According to transition-state theory on optB88-vdW//r2SCAN+rVV10, the reaction O-H* + HfCp(OMe)3 → O-Hf(OMe)3* + CpH (HfCp(OMe)3 = (cyclopentadienyl)trimethoxohafnium) at a full inhibitor layer of (dimethylamino)trimethylsilane (bound by SiMe3(NMe2) + H* → SiC3H9* + C2H7N; 2.5 per nm²) on a-HfO2 slab with 6.7 surface OH per nm² (1.19 nm² cell, gas at 10 Pa) (remark: not checked against measurements; one patch of a glass that a learned potential made; with estimated vibrations) has a decadic logarithm of the rate coefficient in s⁻¹ for reaction out of the adsorbed state at 250 °C of -13.1. According to transition-state theory on r2SCAN+rVV10, the reaction MoCl5 → MoCl4* + Cl* at a full inhibitor layer of pyridine (bound by pyridine → C5H4N* + ½ H2; 4.5 per nm²) on TiN(100) (clean surface) (1.78 nm² cell, gas at 10 Pa) (remark: not checked against measurements; each molecule is taken to wait as the bound ion; from a constrained structure, not a true saddle; its electronic state is in doubt; the adsorbed precursor is ionized, so this holds only at about one per cell; the top may be a constrained point on the way into the layer; with estimated vibrations) has an Arrhenius activation energy of the reaction from the adsorbed state at 400 °C of 0.54 eV and a log10 of the pre-exponential factor for the reaction from the adsorbed state in s⁻¹ at 400 °C of 10.8.